DFT results

Within r²SCAN, an In atom (neighbours O at 2.08, 2.09, 2.10, 2.14 and 2.20 Å; nearest metal In at 3.16 Å; 4.67 Å from the defect) at an O vacancy (charge +1; the missing O was bonded to 2 In and 1 Ga; nearest metals Ga at 1.7 Å, In at 2.3 Å, In at 2.4 Å, In at 3.1 Å and Ga at 3.5 Å) in amorphous In-Ga oxide (In:Ga = 3:1) (remark: a learned potential made the glass; this form is never the stable one in HSE06) is found to have a spin-up minus spin-down s-electron count in the atomic PAW sphere of 0.002 electrons, an atomic p spin population (PAW sphere) of 0.001 electrons and a d-projected spin population within the atomic PAW sphere of 0.001 electrons.

Within HSE06, an O vacancy with added Cl near the interface of orthorhombic Hf0.5Zr0.5O2(100) on amorphous Al2O3 (0.0 Å into the amorphous Al2O3 from interface 1) (remark: one site in one model; this method missed its lab check) is found to have an isotropic O-17 hyperfine coupling constant of the atom with the largest spin density, charge state +2 of -50.9 MHz.

Within r²SCAN+rVV10//rev-vdW-DF2, the reaction Ru(acac)3* → Ru(CH3C(O)CHC(CH2)O)(acac)2* + H* on Ru(0001) predosed with 15.7 Si per nm² (1.59 nm² cell, acac: acetylacetonate) (remark: this method puts whole depositions too far uphill; the search may have missed a lower arrangement of the layer) is found to have a ΔrE for separately adsorbed species of -3.18 eV.

CrSi2 (P6_222) (C40-type, sheared along [1-100] on the (11-21) plane, remaining stresses relaxed to zero) was studied in RPBE (remark: the same calculation in r2SCAN missed its lab check), where its ideal shear strength (first maximum of the true stress) equals 21.9 GPa.